DFT results

[DFT (PBEsol)] Ga₂S₂Te, nanosheet: work function = 5.39 eV
[HSE03] Mo4ReS8Se2 (Cm), sheet, 2 layers: work function = 4.10 eV
[r2SCAN meta-GGA] NiMoB₂ (P2₁/m), (010) slab, 12.1 Å thick: work function = 4.95 eV
[DFT (PBEsol)] Ti5In2Sn (I4/mmm), (100) surface, 10.3 Å film: work function = 4.20 eV
[r²SCAN+SOC] Zr₈Sc (I4/mmm), (001) slab, 8.8 Å thick: work function = 3.76 eV
[DFT (PBEsol)] Sn₄InSr (Immm), (010) slab, 10.5 Å thick: work function = 3.97 eV
[r2SCAN meta-GGA] YbIn3, (111) film, about 8 Å thick: work function = 3.76 eV
[DFT (PBEsol)] Ga₂In₂La₃ (C2/m), (010) slab, 10.4 Å thick: work function = 3.14 eV
[r²SCAN+D3(BJ)+SOC] Rh₃W (Pmmn), (001) slab, 9.5 Å thick: work function = 4.95 eV
[r2SCAN meta-GGA] Nb2CoSi2 (C2/m), (001) surface, 15.9 Å film: work function = 3.87 eV
[r²SCAN+rVV10] MnCrV₃ (Cmcm), (001) slab, 6.1 Å thick: work function = 4.92 eV
[r2SCAN meta-GGA] V2Sn2S3Se5, sheet: work function = 5.95 eV